Computed values

Within the bands' velocities (r2SCAN, with PBEsol's spin-orbit correction), Ta5Ru3 [R-3m] (spin-orbit: if heavy) is found to have a plasma frequency (r2SCAN, with any SOC correction) of 3.76 eV. ScHfSiAs [R3m] (spin-orbit: if heavy) was studied in the bands' velocities (r2SCAN, with PBEsol's spin-orbit correction), where its plasma frequency (r2SCAN, with any SOC correction) equals 3.34 eV. L21 MgNi2Sn (spin-orbit: if heavy) was studied in the bands' velocities (r2SCAN, with PBEsol's spin-orbit correction), where its plasma frequency (r2SCAN, with any SOC correction) equals 6.49 eV. Within the bands' velocities (r2SCAN, with PBEsol's spin-orbit correction), Hf6Al7 [R-3m] is found to have a plasma frequency (r2SCAN, with any SOC correction) of 2.30 eV.